DFT results

Compound & Symmetry & Case & Theory & Remark & Result & measured \\
\hline
Sc$_{4}$TiAsTe$_{2}$ & No. 10 & - & DFT-PBEsol & not the ground state & frequency of the lowest Γ-point optical mode (negative values denote imaginary frequencies) -113.2 1/cm & - \\
LiRa$_{2}$ReO$_{6}$ & No. 225 & - & DFT-PBEsol & - & frequency of the lowest Γ-point optical mode (negative values denote imaginary frequencies) 90.20 1/cm & - \\
Mo$_{3}$Co$_{2}$Cu$_{3}$ & No. 189 & - & MACE-MPA-0 (machine-learned potential) & - & frequency of the lowest Γ-point optical mode (negative values denote imaginary frequencies) 77.76 1/cm & - \\
CBrN & P4/nmm & at 0.5 GPa & HSE06+D3 & - & frequency of the lowest Γ-point optical mode (negative values denote imaginary frequencies) 53.34 1/cm & - \\
Cd$_{3}$ZnS$_{3}$Se & No. 38 & - & MACE-MPA-0+D3(BJ) (machine-learned potential) & - & frequency of the lowest Γ-point optical mode (negative values denote imaginary frequencies) 28.58 1/cm & - \\
Ba4AsO6 & R-3c & - & MACE-MPA-0 (machine-learned potential) & - & frequency of the lowest Γ-point optical mode (negative values denote imaginary frequencies) -228.8 1/cm & - \\
K$_{4}$Cd$_{4}$As$_{2}$BiSb & No. 107 & - & DFT-PBEsol & - & frequency of the lowest Γ-point optical mode (negative values denote imaginary frequencies) 36.33 1/cm & - \\
EuPt & No. 194 & - & PET-OMat-S (machine-learned potential) & - & frequency of the lowest Γ-point optical mode (negative values denote imaginary frequencies) 82.37 1/cm & - \\
EuPtAl2 & R-3m & - & DFT-PBEsol & - & frequency of the lowest Γ-point optical mode (negative values denote imaginary frequencies) 73.88 1/cm & - \\
Mg2GeTe4 & I-42m & - & WC & - & frequency of the lowest Γ-point optical mode (negative values denote imaginary frequencies) 45.44 1/cm & - \\
GdCoGe$_{3}$ & No. 31 & - & DFT-r2SCAN & - & frequency of the lowest Γ-point optical mode (negative values denote imaginary frequencies) 64.98 1/cm & - \\
Pd$_{4}$In$_{3}$Sn$_{2}$Sb & No. 156 & - & SevenNet-l3i5 (machine-learned potential) & - & frequency of the lowest Γ-point optical mode (negative values denote imaginary frequencies) 31.44 1/cm & - \\
InAlTe2 & Cm & - & MACE-MPA-0 (machine-learned potential) & - & frequency of the lowest Γ-point optical mode (negative values denote imaginary frequencies) 20.28 1/cm & - \\
Ni3Cu3Ga2 & Pmmm & - & MACE-MPA-0 (machine-learned potential) & - & frequency of the lowest Γ-point optical mode (negative values denote imaginary frequencies) 115.1 1/cm & - \\
CoCu3Al3 & R3m & - & EAM (force field) & doubtful: it relaxed to a cell whose proportions differ from the given one's by over 8% & frequency of the lowest Γ-point optical mode (negative values denote imaginary frequencies) 40.87 1/cm & - \\
FeCo$_{3}$Pd$_{3}$ & No. 8 & - & EAM (force field) & - & frequency of the lowest Γ-point optical mode (negative values denote imaginary frequencies) 85.11 1/cm & - \\
Ag$_{5}$F$_{4}$I & No. 87 & - & PET-MAD-S 1.6 (machine-learned potential) & - & frequency of the lowest Γ-point optical mode (negative values denote imaginary frequencies) -36.98 1/cm & - \\
quartz (SiO$_{2}$) & No. 152 & - & DFT-PBEsol & - & frequency of the lowest Γ-point optical mode (negative values denote imaginary frequencies) 121.5 1/cm; direction-averaged optical dielectric constant 2.481; directionally averaged long-wavelength refractive index 1.575; Δn (n$_{e}$ − n$_{o}$) 0.010 & electronic permittivity 2.4 (α-quartz), refractive index 1.55 (quartz, average index), size of the birefringence 0.009 (quartz, approximate value) \\
La$_{2}$CrCu$_{3}$P$_{4}$ & No. 115 & - & MACE-MPA-0 (machine-learned potential) & - & frequency of the lowest Γ-point optical mode (negative values denote imaginary frequencies) 68.27 1/cm & - \\
BaGa$_{2}$HfO$_{6}$ & No. 148 & - & MACE-MPA-0+D3(BJ) (machine-learned potential) & - & frequency of the lowest Γ-point optical mode (negative values denote imaginary frequencies) 63.80 1/cm & - \\
Os$_{3}$Pd$_{4}$ & No. 12 & - & DFT-PBEsol & - & frequency of the lowest Γ-point optical mode (negative values denote imaginary frequencies) 94.84 1/cm & - \\
Ga4Bi3Sb & I4mm & - & DFT-PBEsol & - & frequency of the lowest Γ-point optical mode (negative values denote imaginary frequencies) 45.06 1/cm & - \\
ordered Mg$_{0.5}$Zn$_{0.5}$S & No. 115 & (001) biaxial strain, ε$_{∥}$ = +1.5%, ε$_{⊥}$ = 0 & DFT-PBEsol & - & frequency of the lowest Γ-point optical mode (negative values denote imaginary frequencies) 101.6 1/cm; direction-averaged optical dielectric constant 5.026; directionally averaged long-wavelength refractive index 2.242; Δn (n$_{e}$ − n$_{o}$) -0.041 & - \\
BaAl4 & I4/mmm & - & PET-OMAD-S (machine-learned potential) & - & frequency of the lowest Γ-point optical mode (negative values denote imaginary frequencies) 70.82 1/cm & - \\